amorphous indium gallium oxide with an atomic In:Ga ratio of 1:5, Ga atom (bonded to 4 O; 2.92 Å from the defect) at an O vacancy holding one H (charge +1; as H on metal; the missing O was bonded to 3 Ga; nearest metals Ga at 2.0 Å, Ga at 2.2 Å, Ga at 2.7 Å, Ga at 3.0 Å and Ga at 3.3 Å)
functional: HSE06 on r2SCAN geometries
remark: such values missed their lab check; a learned potential made the glass; includes a lasting rearrangement of the glass
⁷¹Ga NMR quadrupolar coupling parameter C_Q: 15.7 MHz

single Ta adatom at a square-microfacet (A-type) step on the Co(0001) surface
functional: transition-state theory on RPBE
remark: the same calculation in r2SCAN+rVV10 missed its lab check on barriers; the prefactor is assumed, and may be tenfold off
interlayer mass-transport rate per path, exchange mechanism, downward, at 25 °C: 5.3e+09 s⁻¹
interlayer mass-transport rate per path, exchange mechanism, downward, at 100 °C: 1.8e+10 s⁻¹
interlayer mass-transport rate per path, exchange mechanism, downward, at 250 °C: 6.9e+10 s⁻¹